Calculated properties

- amorphous gallium zinc oxide with an atomic Ga:Zn ratio of 5:1, O atom (bonded to 3 Ga; 2.60 Å from the defect) at interstitial H (charge +1; as a hydroxyl; nearest metals Ga at 2.3 Å, Ga at 2.3 Å, Ga at 2.5 Å, Ga at 3.3 Å and Ga at 3.3 Å): LAK on r2SCAN geometries (remark: such values missed their lab check; a learned potential made the glass) nuclear quadrupole coupling constant C_Q of ¹⁷O 5.49 MHz
- a-InGaZnO (In:Ga:Zn = 2:1:3), O atom (bonded to 2 In and 1 Zn; 3.19 Å from the defect) at interstitial H (charge -1; as H on metal; nearest metals Ga at 1.6 Å, In at 1.9 Å, Zn at 2.7 Å, Zn at 3.0 Å and Ga at 3.2 Å): HSE06 on r2SCAN geometries (remark: such values missed their lab check; a learned potential made the glass; usually not the lowest form at this charge) nuclear quadrupole coupling constant C_Q of ¹⁷O 6.00 MHz
- amorphous gallium zinc oxide with an atomic Ga:Zn ratio of 1:5, O atom (bonded to 4 Zn; 3.39 Å from the defect) at an O vacancy holding one H (charge -1; as H on metal; the missing O was bonded to 4 Zn; nearest metals Zn at 1.9 Å, Zn at 2.0 Å, Zn at 2.1 Å, Zn at 2.2 Å and Zn at 3.4 Å): r2SCAN meta-GGA (remark: such values missed their lab check; a learned potential made the glass; it may ionize in a larger cell; metals trap two of the electrons, and in HSE06 such forms are almost never as stable as charge +1; the sign means little, as η is near 1) nuclear quadrupole coupling constant C_Q of ¹⁷O 2.21 MHz, electric-field-gradient (EFG) asymmetry η 0.99
- amorphous-phase Ga2O3, O atom (bonded to 3 Ga at 1.82 to 1.96 Å), sample 6, generated by quenching, no defect introduced: r2SCAN meta-GGA (remark: such values missed their lab check; a learned potential made the glass) nuclear quadrupole coupling constant C_Q of ¹⁷O 4.59 MHz, electric-field-gradient (EFG) asymmetry η 0.51
- amorphous-phase In2O3, O atom (bonded to 3 In; 3.35 Å from the defect) at interstitial H (charge +1; as a hydroxyl; nearest metals In at 2.5 Å, In at 2.6 Å, In at 2.6 Å, In at 3.0 Å and In at 3.4 Å): HSE06 on r2SCAN geometries (remark: such values missed their lab check; a learned potential made the glass) nuclear quadrupole coupling constant C_Q of ¹⁷O 6.32 MHz
- amorphous indium gallium oxide with an atomic In:Ga ratio of 1:1, O atom (bonded to 2 In and 1 Ga; 3.83 Å from the defect) at an O vacancy (charge +2; the missing O was bonded to 1 In and 2 Ga; nearest metals In at 2.2 Å, Ga at 2.4 Å, Ga at 2.8 Å, In at 2.9 Å and In at 3.4 Å): r2SCAN meta-GGA (remark: such values missed their lab check; a learned potential made the glass; includes a lasting rearrangement of the glass) nuclear quadrupole coupling constant C_Q of ¹⁷O 4.96 MHz, electric-field-gradient (EFG) asymmetry η 0.06
- amorphous gallium zinc oxide with an atomic Ga:Zn ratio of 2:1, O atom (of a hydroxyl; neighbours Ga at 1.94 Å (which has 3 O), Zn at 2.10 Å (4 O), Zn at 2.12 Å (4 O); H at 0.971 Å; 0.97 Å from the defect) at interstitial H (charge -1; as a hydroxyl; nearest metals Ga at 2.4 Å, Zn at 2.5 Å, Ga at 2.7 Å, Zn at 2.8 Å and Ga at 2.9 Å): HSE06 on r2SCAN geometries (remark: such values missed their lab check; a learned potential made the glass; metals trap two of the electrons; includes a lasting rearrangement of the glass) nuclear quadrupole coupling constant C_Q of ¹⁷O -6.62 MHz, electric-field-gradient (EFG) asymmetry η 0.74
- amorphous indium gallium oxide with an atomic In:Ga ratio of 1:5, O atom (bonded to 1 In and 2 Ga at 1.85 to 2.07 Å), sample 7, generated by quenching, no defect introduced: r2SCAN meta-GGA (remark: such values missed their lab check; a learned potential made the glass) nuclear quadrupole coupling constant C_Q of ¹⁷O 6.35 MHz, electric-field-gradient (EFG) asymmetry η 0.18
- amorphous InGaZnO4 of low density (4.75 g/cm³), O atom (bonded to 1 In and 3 Zn; to 1 In and 2 Zn without the defect; 3.37 Å from the defect) at two interstitial H from a split H2 (charge 0; as one H on metal and a hydroxyl; the metals nearest to either H are Zn at 1.9 Å, In at 1.9 Å, Ga at 2.4 Å, In at 2.5 Å and Zn at 3.2 Å): r2SCAN meta-GGA (remark: such values missed their lab check; a learned potential made the glass) nuclear quadrupole coupling constant C_Q of ¹⁷O -1.03 MHz, electric-field-gradient (EFG) asymmetry η 0.54
- a-InGaZnO (In:Ga:Zn = 2:3:1), O atom (bonded to 1 In and 2 Ga at 1.84 to 2.23 Å), sample 5, generated by quenching, no defect introduced: r2SCAN meta-GGA (remark: such values missed their lab check; a learned potential made the glass) nuclear quadrupole coupling constant C_Q of ¹⁷O 5.93 MHz, electric-field-gradient (EFG) asymmetry η 0.24
- amorphous In-Ga-Zn oxide (In:Ga:Zn = 1:4:1), O atom (bonded to 2 Ga and 1 Zn; 3.08 Å from the defect) at an O vacancy with one H 2.5 Å away (charge +1; as H on metal; the missing O was bonded to 3 Ga; the metals nearest to the vacant site are Ga at 1.8 Å, Ga at 2.2 Å, Ga at 2.3 Å, Zn at 2.8 Å and Ga at 3.1 Å): r2SCAN meta-GGA (remark: such values missed their lab check; a learned potential made the glass) nuclear quadrupole coupling constant C_Q of ¹⁷O 4.59 MHz, electric-field-gradient (EFG) asymmetry η 0.78
- a-InGaZnO (In:Ga:Zn = 3:2:1), O atom (bonded to 2 In and 1 Ga at 1.86 to 2.12 Å), sample 7, generated by quenching, no defect introduced: HSE06 on r2SCAN geometries (remark: such values missed their lab check; a learned potential made the glass) nuclear quadrupole coupling constant C_Q of ¹⁷O 6.08 MHz
- amorphous In-Ga-Zn oxide (In:Ga:Zn = 1:1:2), O atom (bonded to 1 Ga and 2 Zn; 3.76 Å from the defect) at an O vacancy holding one H (charge -1; as H on metal; the missing O was bonded to 1 In, 1 Ga and 1 Zn; nearest metals Ga at 1.7 Å, In at 2.2 Å, Zn at 2.4 Å, Zn at 3.1 Å and Zn at 3.2 Å): HSE06 on r2SCAN geometries (remark: such values missed their lab check; a learned potential made the glass; it may ionize in a larger cell; metals trap two of the electrons, and in HSE06 such forms are almost never as stable as charge +1) nuclear quadrupole coupling constant C_Q of ¹⁷O 4.43 MHz
- amorphous indium zinc oxide with an atomic In:Zn ratio of 1:2, O atom (bonded to 2 In and 2 Zn; 3.96 Å from the defect) at an O vacancy (charge 0; the missing O was bonded to 2 In and 1 Zn; nearest metals Zn at 1.6 Å, In at 1.7 Å, In at 1.8 Å, In at 3.3 Å and Zn at 3.6 Å): LAK on r2SCAN geometries (remark: such values missed their lab check; a learned potential made the glass) nuclear quadrupole coupling constant C_Q of ¹⁷O 3.20 MHz
- amorphous In-Ga oxide (In:Ga = 2:1), O atom (bonded to 1 In and 2 Ga at 1.83 to 2.12 Å), defect-free, quenched sample 3: r2SCAN meta-GGA (remark: such values missed their lab check; a learned potential made the glass) nuclear quadrupole coupling constant C_Q of ¹⁷O 4.76 MHz, electric-field-gradient (EFG) asymmetry η 0.15
- amorphous In-Ga oxide (In:Ga = 3:1), O atom (bonded to 3 In and 1 Ga; 3.17 Å from the defect) at an O vacancy with one H 2.3 Å away (charge -1; as H on metal; the missing O was bonded to 4 In; the metals nearest to the vacant site are Ga at 1.6 Å, In at 2.2 Å, In at 2.3 Å, In at 2.6 Å and In at 3.7 Å): LAK on r2SCAN geometries (remark: such values missed their lab check; a learned potential made the glass; it may ionize in a larger cell; metals trap two of the electrons, and in HSE06 such forms are almost never as stable as charge +1) nuclear quadrupole coupling constant C_Q of ¹⁷O -1.80 MHz
- amorphous gallium zinc oxide with an atomic Ga:Zn ratio of 1:1, O atom (bonded to 4 Zn; 2.58 Å from the defect) at interstitial H (charge +1; as a hydroxyl; nearest metals Zn at 2.2 Å, Ga at 2.3 Å, Zn at 2.4 Å, Zn at 2.6 Å and Ga at 2.6 Å): LAK on r2SCAN geometries (remark: such values missed their lab check; a learned potential made the glass; the sign means little, as η is near 1) nuclear quadrupole coupling constant C_Q of ¹⁷O 2.00 MHz
- amorphous indium zinc oxide with an atomic In:Zn ratio of 1:3, O atom (bonded to 4 Zn at 1.92 to 2.07 Å), sample 7, generated by quenching, no defect introduced: HSE06 on r2SCAN geometries (remark: such values missed their lab check; a learned potential made the glass; the sign means little, as η is near 1) nuclear quadrupole coupling constant C_Q of ¹⁷O -2.17 MHz
- amorphous indium zinc oxide with an atomic In:Zn ratio of 1:1, O atom (bonded to 4 Zn; 3.40 Å from the defect) at an O vacancy with one H 2.3 Å away (charge -1; as H on metal; the missing O was bonded to 1 In and 3 Zn; the metals nearest to the vacant site are In at 1.9 Å, Zn at 2.0 Å, Zn at 2.2 Å, Zn at 2.2 Å and In at 3.0 Å): HSE06 on r2SCAN geometries (remark: such values missed their lab check; a learned potential made the glass; it may ionize in a larger cell; metals trap two of the electrons, and in HSE06 such forms are almost never as stable as charge +1) nuclear quadrupole coupling constant C_Q of ¹⁷O 3.05 MHz
- a-InGaZnO (In:Ga:Zn = 1:3:6), O atom (bonded to 1 Ga and 2 Zn; 3.78 Å from the defect) at interstitial H (charge +1; as a hydroxyl; nearest metals Zn at 2.5 Å, Ga at 2.7 Å, In at 2.8 Å, Zn at 3.0 Å and Zn at 3.1 Å): LAK on r2SCAN geometries (remark: such values missed their lab check; a learned potential made the glass) nuclear quadrupole coupling constant C_Q of ¹⁷O 4.75 MHz
- amorphous In-Zn oxide (In:Zn = 2:1), O atom (bonded to 3 In at 2.08 to 2.18 Å), defect-free, quenched sample 4: HSE06 on r2SCAN geometries (remark: such values missed their lab check; a learned potential made the glass) nuclear quadrupole coupling constant C_Q of ¹⁷O 4.71 MHz
- amorphous In-Ga-Zn oxide (In:Ga:Zn = 10:1:1), O atom (bonded to 4 In at 2.10 to 2.26 Å), defect-free, quenched sample 7: HSE06 on r2SCAN geometries (remark: such values missed their lab check; a learned potential made the glass) nuclear quadrupole coupling constant C_Q of ¹⁷O -3.09 MHz
- amorphous indium zinc oxide with an atomic In:Zn ratio of 5:1, O atom (bonded to 3 In; 3.14 Å from the defect) at interstitial H (charge +1; as a hydroxyl; nearest metals In at 2.6 Å, In at 2.8 Å, In at 2.9 Å, In at 2.9 Å and In at 3.1 Å): HSE06 on r2SCAN geometries (remark: such values missed their lab check; a learned potential made the glass; the sign means little, as η is near 1) nuclear quadrupole coupling constant C_Q of ¹⁷O 5.11 MHz
- a-InGaZnO (In:Ga:Zn = 1:2:1), O atom (bonded to 2 Ga and 2 Zn; 3.68 Å from the defect) at an O vacancy (charge 0; the missing O was bonded to 2 Ga and 2 Zn; nearest metals Ga at 1.3 Å, Zn at 1.8 Å, Zn at 2.0 Å, Ga at 2.4 Å and Ga at 3.2 Å): r2SCAN meta-GGA (remark: such values missed their lab check; a learned potential made the glass; includes a lasting rearrangement of the glass) nuclear quadrupole coupling constant C_Q of ¹⁷O 3.17 MHz, electric-field-gradient (EFG) asymmetry η 0.49
- amorphous indium zinc oxide with an atomic In:Zn ratio of 1:5, O atom (bonded to 1 In and 3 Zn at 1.95 to 2.22 Å), sample 3, generated by quenching, no defect introduced: r2SCAN meta-GGA (remark: such values missed their lab check; a learned potential made the glass) nuclear quadrupole coupling constant C_Q of ¹⁷O -2.15 MHz, electric-field-gradient (EFG) asymmetry η 0.26
- amorphous In-Ga-Zn oxide (In:Ga:Zn = 3:1:1), O atom (bonded to 4 In; 3.95 Å from the defect) at interstitial H (charge -1; as a hydroxyl; nearest metals Ga at 2.5 Å, In at 2.6 Å, In at 2.6 Å, Ga at 2.6 Å and In at 3.1 Å): r2SCAN meta-GGA (remark: such values missed their lab check; a learned potential made the glass; metals trap two of the electrons, and in HSE06 such forms are almost never as stable as charge +1) nuclear quadrupole coupling constant C_Q of ¹⁷O 2.76 MHz, electric-field-gradient (EFG) asymmetry η 0.60
- amorphous In-Ga-Zn oxide (In:Ga:Zn = 5:1:3), O atom (bonded to 3 In and 1 Zn; 3.52 Å from the defect) at two interstitial H from a split H2 (charge 0; as one H on metal and a hydroxyl; the metals nearest to either H are Zn at 1.7 Å, Zn at 2.0 Å, In at 2.5 Å, In at 2.6 Å and In at 2.6 Å): HSE06 on r2SCAN geometries (remark: such values missed their lab check; a learned potential made the glass; the sign means little, as η is near 1) nuclear quadrupole coupling constant C_Q of ¹⁷O -1.69 MHz
- amorphous indium gallium oxide with an atomic In:Ga ratio of 1:2, O atom (neighbours Ga at 1.82 Å (which has 4 O), Ga at 1.87 Å (4 O), In at 2.15 Å (5 O); 2.58 Å from the defect) at an O vacancy holding one H (charge +1; as H on metal; the missing O was bonded to 2 In and 2 Ga; nearest metals Ga at 1.9 Å, In at 2.1 Å, In at 2.3 Å, Ga at 2.5 Å and Ga at 3.7 Å): r2SCAN meta-GGA (remark: such values missed their lab check; a learned potential made the glass; the structure isn't a minimum in HSE06) nuclear quadrupole coupling constant C_Q of ¹⁷O 5.64 MHz, electric-field-gradient (EFG) asymmetry η 0.35